Computed values

[B3LYP] Ag2SrGeS2Se2 (space group P1), (010) in-plane biaxial strain of -2%: calculated smallest direct gap = 1.563 eV
[r2SCANh] AlScMgTe4 (space group I-4), uniaxial strain ∥ [110]: -1%: calculated smallest direct gap = 2.518 eV
[DSH] VGaMg2O6 (space group R3), same cell size and shape as Mg2InVO6: calculated smallest direct gap = 4.576 eV
[CAM-B3LYP] C2H4FNS (space group P-1), at 1 GPa: calculated smallest direct gap = 7.313 eV